First-principles data

crystal  space group  system  experiment  method  remark  surface energy γ [J m-2]
MnP-type PdGe  Pnma  (010) surface, 5.4 Å film  -  r²SCAN  doubtful: it includes the strain energy of another functional's geometry  1.20
MoSi2-type CuHf2(0 0 1) surface  -  5.6 Å slab  -  SevenNet-l3i5 (machine-learned potential)  -  1.79
Cd2SSe  P3m1  (11-20) surface, 4.3 Å film  -  PET-OMAD-S+D3(BJ) (machine-learned potential)  -  0.51
HfTiO4  I-4m2  (100) surface, 7.8 Å film  -  PBE  doubtful: it includes the strain energy of another functional's geometry  0.63
SnNi3(0001) surface  No. 194  4.2 Å slab  -  r²SCAN  doubtful: it includes the strain energy of another functional's geometry  1.50
Sr-122 (SrFe2As2)  No. 139  (1 0 0) facet, 4.0 Å slab  -  SevenNet-0 (machine-learned potential)  -  0.96
AlBN2  Pmc21  (010) surface, 5.0 Å film  -  vdW-DF  doubtful: it includes the strain energy of another functional's geometry  1.98
wurtzite magnesium telluride(10-10) surface  No. 186  11.9 Å slab  -  MACE-MPA-0 (machine-learned potential)  -  0.28
SnTiS4(1 1 0) surface  No. 74  5.1 Å slab  -  PBEsol  -  0.37
SnCuAg(0 0 1) surface  No. 139  6.4 Å slab  -  PBEsol  doubtful: it includes the strain energy of another functional's geometry  0.63
Pd4Ni2Si3  Amm2  (010) surface, 15.9 Å film  -  PBE  doubtful: it includes the strain energy of another functional's geometry  1.84
SnCuAg2(1 0 0) surface  No. 59  4.7 Å slab  -  PBE  -  0.63
B33 NiZr(0 0 1) surface  -  6.1 Å slab  -  MACE-MPA-0 (machine-learned potential)  -  1.75
CaF2  Pnma  (010) surface, 5.5 Å film  CaF2 (phase not stated): surface energy 0.45 J/m² (78 K)  SevenNet-0+D3(BJ) (machine-learned potential)  -  0.81
TiCu4S4(0 0 1) surface  No. 121  5.3 Å slab  -  PET-MAD-S 1.6 (machine-learned potential)  -  0.41
rock-salt cadmium selenide(0 0 1) surface  -  17.0 Å slab  -  PBE+D3(BJ)  doubtful: it includes the strain energy of another functional's geometry  0.48
rhombohedral AlBiO3(11-20) surface  No. 161  10.7 Å slab  -  r²SCAN  doubtful: it includes the strain energy of another functional's geometry  1.42
CsCl-type RuZr(1 1 0) surface  -  18.3 Å slab  -  PBEsol  -  2.32
Os2LuSi2(1 0 0) surface  No. 139  4.1 Å slab  -  PET-OMAD-S (machine-learned potential)  -  2.32
ZnHg3Cd2Te6(0 1 0) surface  No. 8  20.2 Å slab  -  r²SCAN  doubtful: it includes the strain energy of another functional's geometry  0.17
Ga3NAs2(1 0 0) surface  No. 119  3.8 Å slab  -  RPBE  doubtful: it includes the strain energy of another functional's geometry  0.27
tantalum pentoxide (Ta2O5)  No. 65  (1 1 0) facet, 11.1 Å slab  -  PBE  doubtful: it includes the strain energy of another functional's geometry  0.60
GaIn4Sb5(11-20) surface  No. 160  9.1 Å slab  -  PET-OMAD-S (machine-learned potential)  -  0.42
iron(II) sulfide (FeS)  No. 62  (0 0 1) facet, 5.6 Å slab  -  MACE-MPA-0 (machine-learned potential)  -  0.46
half-Heusler BiNiY(1 1 0) surface  No. 216  9.0 Å slab  -  PBEsol  -  1.28
AlInN2(11-20) surface  No. 156  5.0 Å slab  -  PET-OMat-S (machine-learned potential)  -  1.48
CuSi2P3(11-20) surface  No. 156  5.6 Å slab  -  PBE  -  0.46
CoIrSi2(0 0 1) surface  No. 4  4.6 Å slab  -  SevenNet-l3i5 (machine-learned potential)  -  1.21
nickel trialuminide (NiAl3)  No. 166  (11-20) facet, 8.6 Å slab  -  r2SCAN+rVV10  doubtful: it includes the strain energy of another functional's geometry  1.55
W2Ti(0 0 1) surface  No. 69  20.0 Å slab  -  PBE  -  3.04
AlZn2Mn3(1 1 0) surface  No. 123  3.9 Å slab  -  AM05  doubtful: it includes the strain energy of another functional's geometry  2.26
Re2W5(1 1 0) surface  No. 12  8.6 Å slab  -  PET-OMat-S (machine-learned potential)  -  3.20